First-principles data

## amorphous SiO₂ with 4.1 OH/nm², reaction O-H* + RuCpEt(CO)2 → O-Ru(C5H5)(CO)2* + C2H6 (RuCpEt(CO)2 = dicarbonyl(cyclopentadienyl)(ethyl)ruthenium), 10 Pa gas pressure, 1.45 nm² cell
transition-state theory on rev-vdW-DF2//r²SCAN+rVV10 results
remark: this method missed its lab check on sticking probabilities; an approximate top, which may be no true saddle; one patch of a glass that a learned potential made; the slab has a lower form
Arrhenius activation energy of the reaction from the adsorbed state (250 °C): 0.98 eV
log10 of the rate constant of the reaction from the adsorbed state in s⁻¹ (250 °C): 4.7
log10 of the reverse rate constant in s⁻¹ (250 °C): -1.6
log10 of the reaction probability per collision (250 °C): -6.4

## a-Si₃N₄ with an areal density of 4.3 per nm² for NH₂ and 4.3 per nm² for NH, reaction N-H* + HfCp(OMe)3 → N-Hf(C5H5)(OMe)2* + MeOH (HfCp(OMe)3 = (cyclopentadienyl)trimethoxohafnium) at a full inhibitor layer of acetic acid (bound by AcOH + NH2* → C2H3O2* + NH3; 4.3 per nm²), 10 Pa gas pressure, 1.16 nm² cell
transition-state theory on optB88-vdW//r²SCAN+rVV10 results
remark: not checked against measurements; its edge-sharing tetrahedra may be unusually reactive; one patch of a glass that a learned potential made; the slab has a lower form; with estimated vibrations
Arrhenius activation energy of the reaction from the adsorbed state (250 °C): 1.47 eV
log10 of the rate constant of the reaction from the adsorbed state in s⁻¹ (250 °C): -1.1
log10 of the reverse rate constant in s⁻¹ (250 °C): 9.9
log10 of the reaction probability per collision (250 °C): -16.2

## clean Ru(0001) surface, reaction Si(OH)(OtBu)3 → C12H27O4Si* + H* (by O-H scission; Si(OH)(OtBu)3 = tris(tert-butoxy)(hydroxy)silane), 10 Pa gas pressure, 1.01 nm² cell
transition-state theory on rev-vdW-DF2//r²SCAN+rVV10 results
remark: this method missed its lab check on sticking probabilities; crowded by its periodic images; with estimated vibrations
Arrhenius activation energy of the reaction from the adsorbed state (250 °C): 0.32 eV
log10 of the rate constant of the reaction from the adsorbed state in s⁻¹ (250 °C): 9.0
log10 of the reverse rate constant in s⁻¹ (250 °C): 1.9
log10 of the reaction probability per collision (250 °C): 0.0

## bare W(110), reaction Zr(NMe2)4 → C8H23N4Zr* + H* (by C-H scission; Zr(NMe2)4 = tetrakis(dimethylamido)zirconium) at a full inhibitor layer of aniline (bound by aniline → C6H6N* + ½ H2; 2.0 per nm²), 1.48 nm² cell, gas at 10 Pa
transition-state theory on rev-vdW-DF2//r²SCAN+rVV10 results
remark: not checked against measurements; its electronic state is in doubt; with estimated vibrations
Arrhenius activation energy of the reaction from the adsorbed state (250 °C): 0.35 eV
log10 of the rate constant of the reaction from the adsorbed state in s⁻¹ (250 °C): 4.6